ωB97X-D3(BJ) predicts that gaseous FeCl(CO)4⁻ (singlet, anion of: tetracarbonylchloroiron) has a maximum C-Fe-Cl angle of 180 degrees.

ωB97X-D3(BJ) predicts that gaseous FeCl(CO)3 (name: tricarbonylchloroiron) (remark: a ground state's spin is unsure) has a maximum C-Fe-Cl angle of 180 degrees.

ωB97X-D3(BJ) gives gaseous FeCl(CO)4⁺ (singlet, cation of: tetracarbonylchloroiron) (remark: a ground state's spin is unsure) a maximum C-Fe-Cl angle of 161 degrees.